Simulation summary

With DFT (r2SCAN), we obtain for tetragonal AgFeHf2 (P4/mmm) a reflectance (λ = 450 nm) of 48 %, a reflectance (λ = 550 nm) of 46 %, a reflectance (λ = 633 nm) of 48 % and a reflectance (λ = 650 nm) of 48 %. With DFT (r2SCAN), we obtain for orthorhombic Au2YGe (Cmcm) a reflectance (λ = 450 nm) of 56 %, a reflectance (λ = 550 nm) of 57 %, a reflectance (λ = 633 nm) of 52 % and a reflectance (λ = 650 nm) of 51 %. Calculations on orthorhombic AlSc3O (Cmcm) with DFT (r2SCAN) yield a reflectance (λ = 450 nm) of 42 %, a reflectance (λ = 550 nm) of 42 %, a reflectance (λ = 633 nm) of 45 % and a reflectance (λ = 650 nm) of 46 %. Calculations on cubic AlCuNiSc (F-43m) with DFT (r2SCAN) yield a reflectance (λ = 450 nm) of 36 %, a reflectance (λ = 550 nm) of 49 %, a reflectance (λ = 633 nm) of 52 % and a reflectance (λ = 650 nm) of 54 %. With DFT (r2SCAN), we obtain for monoclinic Pd5S2 (C2/c) a reflectance (λ = 450 nm) of 41 %, a reflectance (λ = 550 nm) of 43 %, a reflectance (λ = 633 nm) of 50 % and a reflectance (λ = 650 nm) of 52 %. Calculations on monoclinic Os2ReLa2B5 (C2) with DFT (r2SCAN) yield a reflectance (λ = 450 nm) of 44 %, a reflectance (λ = 550 nm) of 47 %, a reflectance (λ = 633 nm) of 47 % and a reflectance (λ = 650 nm) of 47 %. Calculations on tetragonal GaMgCu2S4 (I-42m) with DFT (r2SCAN) yield a reflectance (λ = 450 nm) of 16 %, a reflectance (λ = 550 nm) of 11 %, a reflectance (λ = 633 nm) of 11 % and a reflectance (λ = 650 nm) of 11 %. With DFT (r2SCAN), we obtain for orthorhombic FeCr (Cmme) a reflectance (λ = 450 nm) of 60 %, a reflectance (λ = 550 nm) of 62 %, a reflectance (λ = 633 nm) of 62 % and a reflectance (λ = 650 nm) of 62 %.